DFT results

Crystal  Symmetry  Theory  Average distance d_avg from Hf to the 3 nearest atoms [Å]  Average distance d_avg from Zr to the 3 nearest atoms [Å]
HfZr7S4  Cm  r²SCAN  2.633  2.653